Calculated properties

| Compound | Space group | Case | Method | Remark | Result |
|---|---|---|---|---|---|
| the gas-phase dissociative electron attachment e⁻ + CHF2CF2CHF2 → CHF2CF2CHF⁻ (as loosely held pieces) + F | - | parent molecule: 1,1,2,2,3,3-hexafluoropropane | PBE0-D3(BJ)//ωB97X-D3(BJ) | not checked against measurements | thermochemical onset at 0 K 2.46 eV |
| W(110) (clean surface) | - | reaction Mo(NMe2)4 → Mo(NMe2)3* + NMe2* (Mo(NMe2)4 = tetrakis(dimethylamido)molybdenum) at a full inhibitor layer of aniline (bound by aniline → C6H6N* + ½ H2; 2.0 per nm²), cell footprint 1.48 nm², gas pressure set to 10 Pa | transition-state theory on r2SCAN+rVV10 | not checked against measurements; its electronic state is in doubt; with estimated vibrations | log₁₀ of the Arrhenius prefactor for the surface reaction starting from the adsorbed state, in s⁻¹, at 250 °C 8.6; base-10 logarithm of the unimolecular rate constant from the adsorbed state in s⁻¹ at 250 °C -8.8 |
| RuCl3 + NH2 dissociation channel of the isolated RuCl3(NH2) molecule | - | - | B2GP-PLYP-D3(BJ)//ωB97X-D3(BJ) | not checked against measurements | bond dissociation energy at 0 K 2.68 eV |
| polar orthorhombic (space group No. 29) HfO2 with Zr on 50% of cation sites, the dopants arranged to fill adjacent cation planes normal to c in turn | - | Hf16Zr16O64 cell at its equilibrium lattice parameters | DFT (LDA) | - | a-axis lattice constant 5.198 Å; unit-cell edge b 4.997 Å; c-axis length 5.014 Å |
| As2Se3 | No. 12 | O incorporated on the Se sublattice, 4i Wyckoff site, 3 As neighbours, mean distance 2.64 Å | DFT-HSE06 | a lower state may be missing; this method missed its lab check | maximum stable charge state 0.00 e; minimum stable charge state -2 e |
| a-InGaZnO4 (low density, 5.53 g/cc) | - | Ga atom (bonded to 4 O; 3.08 Å from the defect) at interstitial H (charge -1; as H on metal; nearest metals Zn at 1.7 Å, Ga at 1.8 Å, Zn at 2.2 Å, Ga at 2.9 Å and Ga at 3.1 Å) | LAK on r2SCAN geometries | such values missed their lab check; a learned potential made the glass; usually not the lowest form at this charge | quadrupole interaction constant C_Q of the ⁷¹Ga nucleus 18.3 MHz |
| clean Si(001)-2×1 | - | band of the Si-Si stretch of SiH2 bonded to C and Si (mixed with the motion of the slab's own bonds; one mode per cell) at the reacting site after the step SiH3CH3(g) → SiH2CH3* + H* (at the two atoms of one dimer (bare Si and bare Si)), 2.4 nm² cell | rev-vdW-DF2 | the product may have lower forms | mean bond distance of the stretching bonds 2.347 Å |
| surface reaction CH3OH(ads) + Cl(ads) → CH3O(ads) + HCl(ads) on Ir(111) | - | - | RPBE//rev-vdW-DF2 | the top lies below the separated reactants or products | ΔE‡ from the separately adsorbed reactants 1.31 eV |
| amorphous Al2O3 with 7.2 OH/nm² | - | Mo(CO)6 adsorbed on a full inhibitor layer of ethanol (bound by EtOH + OH* → C2H5O* + H2O; 5.4 per nm²), cell footprint 1.11 nm², gas pressure set to 10 Pa | transition-state theory on ωB97M-V//r2SCAN+rVV10 | not checked against measurements; one patch of a glass that a learned potential made; the slab has a lower form; with estimated vibrations | log10(equilibrium coverage) of the molecularly adsorbed species at 250 °C, as a fraction of sites and with reactions neglected -7.0 |
| bond scission of adsorbed AlBr3 that gives AlBr2* and Br* on molybdenum (111) | - | - | harmonic transition-state theory on r2SCAN+rVV10//rev-vdW-DF2 | the same calculation in rev-vdW-DF2 missed its lab check on barriers | lg(k_fwd/s⁻¹) at 200 °C 10.2; lg(k_fwd/s⁻¹) at 300 °C 10.6; lg(k_fwd/s⁻¹) at 400 °C 10.9; log10 of the site-normalized backward rate constant in s⁻¹ at unit coverages, 300 °C 6.2; log10 of the reaction probability per gas-surface collision at 300 °C 0.0 |
| amorphous In-Ga-Zn-O (In:Ga:Zn = 2:3:1) | - | Ga atom (bonded to 4 O; 3.55 Å from the defect) at an O vacancy (charge 0; the missing O was bonded to 1 In and 2 Ga; nearest metals Ga at 1.5 Å, Ga at 1.5 Å, In at 2.3 Å, Ga at 2.7 Å and Ga at 3.5 Å) | DFT-r2SCAN | such values missed their lab check; a learned potential made the glass | quadrupole interaction constant C_Q of the ⁷¹Ga nucleus -23.1 MHz; quadrupolar asymmetry parameter η_Q 0.79 |
| a-Si3N4 with an areal density of 4.3 per nm² for NH2 and 4.3 per nm² for NH | - | reaction [C2H2N3]* + HfCl4 → Cl* + [C2H2N3]HfCl3 at a full inhibitor layer of 1,2,4-triazole (bound by triazole + NH2* → C2H2N3* + NH3; 3.4 per nm²), cell footprint 1.16 nm², gas pressure set to 10 Pa | transition-state theory on optB88-vdW//r2SCAN+rVV10 | not checked against measurements; its edge-sharing tetrahedra may be unusually reactive; one patch of a glass that a learned potential made; the slab has a lower form; with estimated vibrations | log₁₀ of the net reaction rate per surface site (s⁻¹) at 150 °C, side reactions ignored -13.0; log₁₀ of the net reaction rate per surface site (s⁻¹) at 250 °C, side reactions ignored -8.1; log₁₀ of the net reaction rate per surface site (s⁻¹) at 350 °C, side reactions ignored -6.3 |